With r²SCAN+rVV10, we obtain for cubic cesium lithium calcium bromide CsLi₃Ca₄Br₁₂ (No. 204) an energy separation between the two highest valence bands of 0.00 eV. Calculations on monoclinic francium thallium chloride Fr₂Tl₃Cl₅ (No. 12) with r²SCAN+rVV10 yield an energy separation between the two highest valence bands of 0.20 eV. With r²SCAN, we obtain for Cs2AgBiF6 (Fm-3m) an energy separation between the two highest valence bands of 0.49 eV. With r²SCAN, we obtain for monoclinic HoMo₂SbO₉ (No. 15) an energy separation between the two highest valence bands of 0.00 eV. With r²SCAN+rVV10, we obtain for C3H12Ag2Br2N6S3 (P2/c) an energy separation between the two highest valence bands of 0.00 eV. Calculations on BaGa(BO3)F2 (P63/m) with r²SCAN yield an energy separation between the two highest valence bands of 0.00 eV. With r²SCAN+rVV10, we obtain for NaGa4I5 (I4/m) an energy separation between the two highest valence bands of 0.31 eV. Calculations on monoclinic Ag₃SbCl₂F₆ (No. 12) with r²SCAN yield an energy separation between the two highest valence bands of 0.10 eV. With r²SCAN+rVV10, we obtain for cubic thallium palladium chloride Tl₂PdCl₆ (No. 225) an energy separation between the two highest valence bands of 0.00 eV. With r²SCAN+rVV10, we obtain for triclinic C₃₄H₃₈N₄O₂ (No. 2) an energy separation between the two highest valence bands of 0.28 eV. Calculations on orthorhombic SiO₂ (silica) (No. 46) with r²SCAN yield an energy separation between the two highest valence bands of 0.00 eV. Calculations on trigonal DyHoGeCl₂ (No. 156) with r²SCAN+rVV10 yield an energy separation between the two highest valence bands of 0.00 eV.